clean TiN(100) vs. amorphous Si3N4 (4.3 NH2/nm², 4.3 NH/nm²), initial uptake of bis(ethylcyclopentadienyl)ruthenium after the inhibitor aniline (100 Pa; a full layer wherever it stays), precursor pressure of 10 Pa / transition-state theory on r2SCAN+rVV10 (no better than guessing on published processes) (remark: this method missed its lab check on sticking probabilities; first steps on ideal surfaces, not a film's selectivity; one patch of a glass that a learned potential made; the slab has a lower form; this approach missed its lab check on selectivity; uptake on Si3N4 is rough; uptake on TiN(100) may be too low) / base-10 logarithm of the TiN(100)-to-Si3N4 uptake rate ratio at 150 °C: -8.5 / base-10 logarithm of the TiN(100)-to-Si3N4 uptake rate ratio at 250 °C: -6.8 / base-10 logarithm of the TiN(100)-to-Si3N4 uptake rate ratio at 350 °C: -5.6
initially unpassivated nickel (100) surface with sulfur adsorbed to an areal density of 12.5 atoms/nm², periodic surface cell, 0.96 nm² in area / r2SCAN+rVV10 (remark: a rebuilt layer, which a real surface needn't reach; this coverage is unstable against its neighbours, or a lower structure was missed) / mean Bader charge of added S bonded to 4 Ni: -0.49 e / d(S-Ni), mean for added S bonded to 4 Ni: 2.200 Å